Formula	Symmetry	System	Method	Remark	Result
low-cristobalite SiO₂(101) carrying 4.9 single (Q³) SiOH groups per 100 Å²	-	reaction O-SiH2(NEt2)* + OH → O-SiH2(NEtCHMe)* + H2O (hydrogen abstraction by a radical; following O-H* + SiH2(NEt2)2 → O-SiH2(NEt2)* + HNEt2; the grafted Si is bonded to one O of the surface), 1.63 nm² surface cell	r²SCAN+rVV10	-	change in the cell's outward dipole (after the step, with any gaseous product gone, from the surface before the step) -0.12 e Å
zinc-blende gallium phosphide	-	substitutional O on the P site paired with a vacant Ga site, charge 0, spin 1, about C3v symmetry, nucleus: P with 4 Ga at 2.36 to 2.39 Å, 3.93 Å from the atom with the most spin, mean of 6 alike	PBEsol on HSE06 geometries	the isotropic part lacks core polarization; in a test radical the isotropic part was over 25% off the all-electron value	isotropic ³¹P hyperfine coupling a 12.7 MHz; axial ³¹P hyperfine coupling b (A∥ = a + 2b) 8.13 MHz
polar orthorhombic (Pca21) ZrO2 with Y on 6.25% of the cation sites and Nb on 6.25% of the cation sites	-	(001) film at +2% biaxial strain, one quasi-random Zr28Y2Nb2O64 cell, uniform polarization reversal with oxygen crossing the cation planes, through Pbcm	HSE06 on r²SCAN+rVV10 geometries	-	theoretical band gap (at the transition state) 4.4 eV
amorphous GeSe	-	one Ar atom, at one cell's lowest site, centred 3.42 Å from the nearest atom of the undisturbed glass, closest contact Ar to Se 3.55 Å	r²SCAN on r²SCAN+rVV10 geometries	not checked against measurements; a learned potential made the glass	solution energy (from the free gas, negative if bound) -0.03 eV
Ni(CO)₄ on Ni/Si-terminated NiSi(111) with 3.5 preadsorbed CH₃ per nm²	-	1.16 nm² surface supercell	r²SCAN+rVV10//rev-vdW-DF2	the same calculation in rev-vdW-DF2 missed its lab check on clean surfaces	adsorption energy (negative if bound) -0.43 eV
fluorinated monoclinic HfO₂(-111) with 18.3 × 10¹⁴ F atoms/cm²	-	recoil ejection of HfF from the surface, outward normal kick, whole HfF moiety with shared ligands, anchored by 4 Hf-O, 3 Hf-F and 1 F-Hf bonds, Hf 2.72 Å below the highest atom, 1.31 nm² cell, 0 K	r²SCAN molecular dynamics	not checked against measurements; may be off, as the trajectory didn't conserve energy well	outward kinetic energy left to the HfF2O once it has escaped (estimated after a recoil of 22.25 eV) 1.09 eV
isolated-molecule dissociation HfCl₃(hmds) → HfCl₃ + hmds	-	hmds: bis(trimethylsilyl)amido	B2GP-PLYP-D3(BJ)//ωB97X-D3(BJ)	not checked against measurements	bond dissociation energy at 0 K 5.30 eV
CuAu-I ordered InGaAs₂	P-4m2, No. 115	substitutional Sn on the In site paired with a vacant In site, In and Ga in alternate (001) planes (the real alloy is mostly random), charge -2, atom: As with 2 Ga at 2.49 to 2.50 Å and 1 Sn at 2.61 Å, 2.2 Å from the defect	r²SCAN ΔSCF	such values missed their lab check; one k-point can split like atoms by about 0.3 eV	core-level As 3d binding-energy shift (relative to the perfect crystal) -0.52 eV; initial-state part of the As 3d shift (relative to the perfect crystal) -0.48 eV; final-state (screening) part of the As 3d shift (relative to the perfect crystal) -0.04 eV
single Nb_Si substitutional defect in the first atomic layer of C54-TiSi₂(131) with mixed Si/Ti termination	-	a < b < c setting	rev-vdW-DF2	-	height of Nb above the clean surface's top atoms -0.06 Å; displacement of Nb from the lattice site 0.12 Å; distance from Nb to the nearest Ti 2.57 Å; distance from Nb to the nearest Si 2.64 Å; Bader charge of Nb 0.14 e; largest displacement of a host atom 0.14 Å
GeH₂(GeH₃)-GeH₃ + F⁻ reaction in water (Ge-Ge cleavage, Ge cluster model)	-	1 extra explicit H2O, 1 M etchant, direct path, no adduct	LC-ωPBE-D3(BJ)/SMD//B3LYP-D4	this method missed its lab check; no saddle was found, so a constrained structure stands in for it; in ωB97M-V/SMD it lies below a neighboring minimum, so is no barrier from that side; with so few waters the separated reactants lie too high, so the etchant seems too reactive	Gibbs energy of the first transition state relative to the separated reactants (Ge-F forms and Ge-Ge breaks, 25 °C) 116.2 kJ/mol
amorphous In-Zn oxide (In:Zn = 5:1)	-	O atom (bonded to 3 In and 1 Zn; 2.89 Å from the defect) at interstitial H (charge +1; as a hydroxyl; nearest metals Zn at 2.5 Å, Zn at 2.5 Å, In at 2.7 Å, In at 2.7 Å and In at 2.8 Å)	HSE06 on r²SCAN geometries	such values missed their lab check; a learned potential made the glass	quadrupole coupling C_Q of ¹⁷O -1.66 MHz
polar orthorhombic (Pca21) Hf₀.₅Zr₀.₅O₂ with Tm on 12.5% of the cation sites and compensating vacancies on 3.12% of the O sites	-	relaxed lattice parameters and positions (zero stress), one Hf₁₄Zr₁₄Tm₄O₆₂ SQS, no configurational averaging	r²SCAN+rVV10	not checked against measurements	mean optical permittivity 4.74